First-principles data

Within LDA, the (010) NiSi surface [Pmmn] (14.6 Å thick) is found to have a density of states within about 0.2 eV of the Fermi level of 0.324 states/eV per atom. Within GGA-PBE, Ti substituting for Sc in ScS [R-3m] (under +3% of biaxial strain in the (111) plane, 25% Ti) is found to have a lattice constant a of 3.803 Å, a lattice constant c of 8.600 Å, a mean distance from the doped site to its 6 nearest neighbours of 2.637 Å and a change in volume per atom of -1.731 %. Within LDA, a tin dopant on a scandium site (Sn(Sc)) in calcite-type BO₃Sc [R3̄c] (doped with 12.5% tin) is found to have a net spin moment of the cell of 0.951 μB and a largest spin moment on one atom of 0.580 μB. the (100) Ag₃CsS₂ surface [C2/m] (14.6 Å thick) was studied in GGA-PBEsol, where its surface energy equals 0.48 J/m². Within LDA, Al₂As₂InSb [Imm2] (remark: doubtful: it includes the strain energy of another functional's geometry) is found to have a formation energy of -0.30 eV per atom. Within GW (G0W0 from PBE), tetragonal O₃W [P4/nmm] is found to have a calculated band gap of 1.08 eV. In experiments on O3W (P21/c), the band gap is 2.7 eV (indirect). Within WC, an arsenic dopant on a silicon site (As(Si)) (next to 5 Si and 5 W) in Si₈TaW₃ [Fmmm] (1-in-16 replacement) (remark: doubtful: it includes the strain energy of another functional's geometry) is found to have a substitution energy of 1.00 eV. Within GGA-PBEsol, CdHg₃Te₄ [Pmm2] is found to have a lattice constant a of 4.603 Å, a lattice constant b of 18.41 Å and a lattice constant c of 6.498 Å. Within PW91, the (100) surface of MgAg3 [I4/mmm] (10.2 Å film) is found to have a density of states within about 0.2 eV of the Fermi level of 0.389 states/eV per atom. A 2D sheet of Br₂I₂InLi [P2/m] (1L nanosheet) was studied in LDA, where its calculated band gap equals 1.60 eV. Within LDA, the (11-20) surface of SnPbGe2 [R3m] (8.9 Å film) is found to have a work function of 4.41 eV. Within PET-OMAD-S (machine-learned potential), a neutral Ta-on-Nb antisite in HfTa2NbC4 [Cmmm] (32-atom cell, from the pure elements) is found to have a formation energy of -0.16 eV.